First-principles data

At the RPBE//rev-vdW-DF2 level, SiH3SiHSiH3 on Co/Si-terminated CoSi(100) in the presence of preadsorbed CO (3.4 × 10¹⁴ cm⁻²) (simulation cell of 1.17 nm² in the surface plane) (remark: the same calculation in rev-vdW-DF2 missed its lab check on clean surfaces; an adsorbate has partly split) shows a reaction energy of formation from gaseous SiH4 and gaseous H2 of -1.56 eV and a shift in adsorption energy vs. the clean surface (positive if weaker) of 0.60 eV.
At the rev-vdW-DF2 level, the band of the skeletal bend at N bonded to two C and Mo (mixed with the skeletal bend at Mo bonded to three N and Si; Mo-N stretch of N bonded to two C and Mo; one mode per cell) at the reacting site after the step Si-H* + Mo(NtBu)2(NMe2)2 → Si-Mo(NtBu)2(NMe2)* + HNMe2 on dimerized Si(100) slab (2×1 reconstruction, one terminal H per dimer atom) (lateral cell size 1.2 nm²) (remark: the product may have lower forms; less sure, as it couples to atoms that were held) shows a vibrational frequency in the harmonic approximation of 321 cm⁻¹.